DFT results

cubic AlNi (Pm-3m), random distribution of Re on the Ni sublattice, 11.8 per 100 lattice sites, or 24% of the Ni sites by DFT-PBEsol → density 7.76 g/cm³, volume change from the perfect crystal with as many sites (uncertain by 0.5 points or more) 6.1 %